Relaxed structures from a DFT study of cyclo[C(CHCH2)CHCHCHCH] adsorbed on Rh(100)

They can include metastable forms and reference structures, such as a clean host or a free molecule. Learned potentials proposed many of the starting structures, and made any amorphous part.

A slab (C7H7Rh80), relaxed in rev-vdW-DF2 with the first 48 atoms held:
94
Lattice="10.7803 0 0 0 10.7803 0 0 0 22.5" pbc="T T F"
Rh 0 0 6
Rh 2.695 0 6
Rh 5.39 0 6
Rh 8.085 0 6
Rh 0 2.695 6
Rh 2.695 2.695 6
Rh 5.39 2.695 6
Rh 8.085 2.695 6
Rh 0 5.39 6
Rh 2.695 5.39 6
Rh 5.39 5.39 6
Rh 8.085 5.39 6
Rh 0 8.085 6
Rh 2.695 8.085 6
Rh 5.39 8.085 6
Rh 8.085 8.085 6
Rh 1.347 1.347 7.906
Rh 4.043 1.347 7.906
Rh 6.738 1.347 7.906
Rh 9.433 1.347 7.906
Rh 1.347 4.043 7.906
Rh 4.043 4.043 7.906
Rh 6.738 4.043 7.906
Rh 9.433 4.043 7.906
Rh 1.347 6.738 7.906
Rh 4.043 6.738 7.906
Rh 6.738 6.738 7.906
Rh 9.433 6.738 7.906
Rh 1.347 9.433 7.906
Rh 4.043 9.433 7.906
Rh 6.738 9.433 7.906
Rh 9.433 9.433 7.906
Rh 0 0 9.811
Rh 2.695 0 9.811
Rh 5.39 0 9.811
Rh 8.085 0 9.811
Rh 0 2.695 9.811
Rh 2.695 2.695 9.811
Rh 5.39 2.695 9.811
Rh 8.085 2.695 9.811
Rh 0 5.39 9.811
Rh 2.695 5.39 9.811
Rh 5.39 5.39 9.811
Rh 8.085 5.39 9.811
Rh 0 8.085 9.811
Rh 2.695 8.085 9.811
Rh 5.39 8.085 9.811
Rh 8.085 8.085 9.811
Rh 4.047 1.349 11.736
Rh 6.744 1.35 11.725
Rh 1.345 1.353 11.732
Rh 9.431 1.352 11.719
Rh 1.35 4.042 11.742
Rh 4.033 4.039 11.748
Rh 6.736 4.048 11.728
Rh 9.436 4.046 11.725
Rh 1.354 6.737 11.741
Rh 6.726 6.748 11.743
Rh 9.431 6.737 11.728
Rh 1.356 9.43 11.737
Rh 4.048 9.425 11.735
Rh 6.737 9.425 11.735
Rh 9.434 9.43 11.723
Rh 4.039 6.743 11.757
Rh 8.096 0.008 13.544
Rh 10.748 0.003 13.535
Rh 5.406 2.702 13.543
Rh 8.109 8.086 13.549
Rh 10.775 8.086 13.55
Rh 2.663 0.007 13.612
Rh 5.406 -0.001 13.579
Rh 2.699 2.671 13.643
Rh 8.089 2.697 13.55
Rh 10.77 2.7 13.552
Rh 2.686 5.379 13.565
Rh 5.395 5.373 13.552
Rh 8.087 5.388 13.555
Rh 10.779 5.395 13.555
Rh 2.691 8.093 13.633
Rh 5.424 8.071 13.68
C 3.078 8.852 15.625
C 3.461 10.283 15.592
C 4.937 10.365 15.597
C 2.537 0.6 15.694
C 2.904 2.01 15.681
C 4.314 8.085 15.711
C 5.434 8.985 15.694
H 3.951 2.237 15.929
H 1.518 0.355 16.017
H 5.442 0.395 16.135
H 4.354 7.063 16.085
H 2.161 8.535 16.134
H 6.413 8.747 16.11
H 2.196 2.674 16.195

A slab (C7H7Rh80), relaxed in rev-vdW-DF2 with the first 48 atoms held:
94
Lattice="10.7803 0 0 0 10.7803 0 0 0 22.5" pbc="T T F"
Rh 0 0 6
Rh 2.695 0 6
Rh 5.39 0 6
Rh 8.085 0 6
Rh 0 2.695 6
Rh 2.695 2.695 6
Rh 5.39 2.695 6
Rh 8.085 2.695 6
Rh 0 5.39 6
Rh 2.695 5.39 6
Rh 5.39 5.39 6
Rh 8.085 5.39 6
Rh 0 8.085 6
Rh 2.695 8.085 6
Rh 5.39 8.085 6
Rh 8.085 8.085 6
Rh 1.347 1.347 7.906
Rh 4.043 1.347 7.906
Rh 6.738 1.347 7.906
Rh 9.433 1.347 7.906
Rh 1.347 4.043 7.906
Rh 4.043 4.043 7.906
Rh 6.738 4.043 7.906
Rh 9.433 4.043 7.906
Rh 1.347 6.738 7.906
Rh 4.043 6.738 7.906
Rh 6.738 6.738 7.906
Rh 9.433 6.738 7.906
Rh 1.347 9.433 7.906
Rh 4.043 9.433 7.906
Rh 6.738 9.433 7.906
Rh 9.433 9.433 7.906
Rh 0 0 9.811
Rh 2.695 0 9.811
Rh 5.39 0 9.811
Rh 8.085 0 9.811
Rh 0 2.695 9.811
Rh 2.695 2.695 9.811
Rh 5.39 2.695 9.811
Rh 8.085 2.695 9.811
Rh 0 5.39 9.811
Rh 2.695 5.39 9.811
Rh 5.39 5.39 9.811
Rh 8.085 5.39 9.811
Rh 0 8.085 9.811
Rh 2.695 8.085 9.811
Rh 5.39 8.085 9.811
Rh 8.085 8.085 9.811
Rh 1.349 1.348 11.728
Rh 4.054 1.337 11.744
Rh 9.426 1.348 11.742
Rh 1.344 4.039 11.725
Rh 4.044 4.037 11.728
Rh 6.747 4.046 11.748
Rh 9.431 4.043 11.742
Rh 1.349 6.733 11.719
Rh 4.036 6.735 11.725
Rh 6.734 6.737 11.736
Rh 9.435 6.731 11.732
Rh 1.347 9.435 11.723
Rh 4.044 9.44 11.734
Rh 6.733 9.44 11.736
Rh 9.425 9.435 11.737
Rh 6.742 1.343 11.757
Rh 0.006 -0.001 13.55
Rh 2.672 -0.001 13.549
Rh 2.691 5.388 13.55
Rh 5.374 5.383 13.543
Rh 0.032 8.082 13.535
Rh 2.685 8.078 13.544
Rh 0.002 2.69 13.555
Rh 2.693 2.697 13.555
Rh 5.386 2.712 13.551
Rh 8.094 2.707 13.565
Rh 0.011 5.385 13.553
Rh 8.082 5.414 13.642
Rh 5.375 8.086 13.58
Rh 8.118 8.077 13.613
Rh 8.09 10.772 13.633
Rh 5.357 0.014 13.679
C 5.848 8.501 15.597
C 7.324 8.578 15.594
C 7.712 10.008 15.625
C 7.879 6.069 15.681
C 8.247 7.479 15.694
C 5.356 9.882 15.693
C 6.478 10.779 15.711
H 6.832 5.844 15.93
H 9.267 7.722 16.015
H 6.441 1.021 16.085
H 5.339 7.692 16.135
H 4.378 10.124 16.111
H 8.631 10.322 16.132
H 8.586 5.404 16.193

A slab (C7H7Rh80), relaxed in rev-vdW-DF2 with the first 48 atoms held:
94
Lattice="10.7803 0 0 0 10.7803 0 0 0 22.5" pbc="T T F"
Rh 0 0 6
Rh 2.695 0 6
Rh 5.39 0 6
Rh 8.085 0 6
Rh 0 2.695 6
Rh 2.695 2.695 6
Rh 5.39 2.695 6
Rh 8.085 2.695 6
Rh 0 5.39 6
Rh 2.695 5.39 6
Rh 5.39 5.39 6
Rh 8.085 5.39 6
Rh 0 8.085 6
Rh 2.695 8.085 6
Rh 5.39 8.085 6
Rh 8.085 8.085 6
Rh 1.347 1.347 7.906
Rh 4.043 1.347 7.906
Rh 6.738 1.347 7.906
Rh 9.433 1.347 7.906
Rh 1.347 4.043 7.906
Rh 4.043 4.043 7.906
Rh 6.738 4.043 7.906
Rh 9.433 4.043 7.906
Rh 1.347 6.738 7.906
Rh 4.043 6.738 7.906
Rh 6.738 6.738 7.906
Rh 9.433 6.738 7.906
Rh 1.347 9.433 7.906
Rh 4.043 9.433 7.906
Rh 6.738 9.433 7.906
Rh 9.433 9.433 7.906
Rh 0 0 9.811
Rh 2.695 0 9.811
Rh 5.39 0 9.811
Rh 8.085 0 9.811
Rh 0 2.695 9.811
Rh 2.695 2.695 9.811
Rh 5.39 2.695 9.811
Rh 8.085 2.695 9.811
Rh 0 5.39 9.811
Rh 2.695 5.39 9.811
Rh 5.39 5.39 9.811
Rh 8.085 5.39 9.811
Rh 0 8.085 9.811
Rh 2.695 8.085 9.811
Rh 5.39 8.085 9.811
Rh 8.085 8.085 9.811
Rh 1.36 1.349 11.741
Rh 9.427 1.346 11.714
Rh 1.357 4.049 11.723
Rh 4.049 4.037 11.73
Rh 6.743 4.036 11.742
Rh 9.425 4.047 11.728
Rh 1.353 6.742 11.724
Rh 4.045 6.745 11.726
Rh 6.735 6.734 11.727
Rh 9.426 6.735 11.722
Rh 1.352 9.44 11.743
Rh 6.73 9.434 11.741
Rh 9.427 9.43 11.727
Rh 4.037 1.34 11.751
Rh 6.738 1.341 11.755
Rh 4.025 9.449 11.758
Rh 10.778 2.721 13.547
Rh 0.005 5.401 13.541
Rh 2.696 5.394 13.548
Rh 10.777 8.056 13.535
Rh 8.101 0.001 13.62
Rh 2.718 2.729 13.555
Rh 5.394 2.7 13.56
Rh 8.127 2.671 13.64
Rh 5.39 5.39 13.555
Rh 8.083 5.396 13.555
Rh 2.695 8.069 13.556
Rh 5.394 8.083 13.555
Rh 8.079 8.07 13.551
Rh 10.766 10.732 13.589
Rh 5.383 10.779 13.566
Rh 2.692 10.778 13.75
C 8.748 0.563 15.608
C 0.305 1.003 15.566
C 8.926 2.032 15.577
C 10.381 2.3 15.562
C 10.084 10.733 15.633
C 1.758 0.863 15.674
C 2.462 10.42 15.849
H 2.29 1.797 15.908
H 1.903 9.496 16.029
H 10.261 9.739 16.05
H 0.017 3.162 16.098
H 7.922 0.124 16.18
H 8.263 2.671 16.175
H 3.452 10.454 16.31

A slab (C7H7Rh80), relaxed in rev-vdW-DF2 with the first 48 atoms held:
94
Lattice="10.7803 0 0 0 10.7803 0 0 0 22.5" pbc="T T F"
Rh 0 0 6
Rh 2.695 0 6
Rh 5.39 0 6
Rh 8.085 0 6
Rh 0 2.695 6
Rh 2.695 2.695 6
Rh 5.39 2.695 6
Rh 8.085 2.695 6
Rh 0 5.39 6
Rh 2.695 5.39 6
Rh 5.39 5.39 6
Rh 8.085 5.39 6
Rh 0 8.085 6
Rh 2.695 8.085 6
Rh 5.39 8.085 6
Rh 8.085 8.085 6
Rh 1.347 1.347 7.906
Rh 4.043 1.347 7.906
Rh 6.738 1.347 7.906
Rh 9.433 1.347 7.906
Rh 1.347 4.043 7.906
Rh 4.043 4.043 7.906
Rh 6.738 4.043 7.906
Rh 9.433 4.043 7.906
Rh 1.347 6.738 7.906
Rh 4.043 6.738 7.906
Rh 6.738 6.738 7.906
Rh 9.433 6.738 7.906
Rh 1.347 9.433 7.906
Rh 4.043 9.433 7.906
Rh 6.738 9.433 7.906
Rh 9.433 9.433 7.906
Rh 0 0 9.811
Rh 2.695 0 9.811
Rh 5.39 0 9.811
Rh 8.085 0 9.811
Rh 0 2.695 9.811
Rh 2.695 2.695 9.811
Rh 5.39 2.695 9.811
Rh 8.085 2.695 9.811
Rh 0 5.39 9.811
Rh 2.695 5.39 9.811
Rh 5.39 5.39 9.811
Rh 8.085 5.39 9.811
Rh 0 8.085 9.811
Rh 2.695 8.085 9.811
Rh 5.39 8.085 9.811
Rh 8.085 8.085 9.811
Rh 6.74 1.35 11.728
Rh 9.439 1.344 11.744
Rh 4.044 1.354 11.739
Rh 1.352 4.044 11.748
Rh 6.732 4.042 11.73
Rh 9.432 4.033 11.739
Rh 4.034 4.053 11.748
Rh 1.344 6.735 11.731
Rh 4.036 6.735 11.739
Rh 6.738 6.733 11.726
Rh 9.428 6.72 11.737
Rh 1.35 9.444 11.712
Rh 4.046 9.438 11.73
Rh 6.738 9.439 11.723
Rh 9.427 9.441 11.725
Rh 1.353 1.345 11.752
Rh 5.421 8.086 13.537
Rh 8.074 8.082 13.541
Rh 10.753 8.099 13.535
Rh 5.405 0.007 13.553
Rh 8.081 0.001 13.556
Rh 2.703 2.704 13.564
Rh 5.387 2.7 13.558
Rh 8.081 2.691 13.556
Rh 10.775 2.688 13.557
Rh 0.002 5.364 13.617
Rh 2.662 5.432 13.65
Rh 5.392 5.393 13.56
Rh 8.072 5.386 13.557
Rh 2.745 8.098 13.599
Rh 0.028 10.739 13.639
Rh 2.698 10.769 13.619
C 0.397 8.52 15.546
C 1.833 6.332 15.614
C 1.684 7.788 15.559
C 2.748 8.772 15.644
C 0.695 9.968 15.574
C 2.166 10.12 15.614
C 0.639 5.498 15.655
H 0.794 4.489 16.05
H 10.5 5.964 16.044
H 2.752 5.965 16.096
H 10.305 8.134 16.086
H 3.739 8.566 16.057
H 2.618 0.158 16.186
H 0.067 10.639 16.175
